Simulation summary

formula  symmetry  case  method  remark  bulk modulus [GPa]  expt.
Hg3ZnSe3Te  Pmm2, orthorhombic  -  r2SCAN  -  50  -
CdSrPBr  R3m, rhombohedral  -  PET-OMat-S (machine-learned potential)  -  20  -
LaCoNb2O7Br  P4/mmm, tetragonal  -  PET-OMat-S (machine-learned potential)  -  132  -
ZrAgSb  Pnma, orthorhombic  -  r2SCAN  -  102  -
Ti2Ag  Cmmm  -  PBEsol  -  123  -
ZnPtF6  R-3, rhombohedral  -  SevenNet-0 (machine-learned potential)  -  34  -
CdGa2SnAs4  I-42m, tetragonal  -  PET-OMat-S+D3(BJ) (machine-learned potential)  -  60  -
CdTiN2  I-42d, tetragonal  -  r2SCAN  -  151  -
MnS  P63/mmc  -  r2SCAN  not the ground state; doubtful  85  MnS (alabandite, Fm-3m): bulk modulus 81 GPa (isothermal, static compression)
AgAu2InSn2  P-4m2  -  WC  -  82  -
Ti4InO3  P63/mmc, hexagonal  at the lattice parameters of Ti4InN3  r2SCAN  -  190  -
Rh3Ni3Cu2Al8  P4/mmm  -  r2SCAN  -  178  -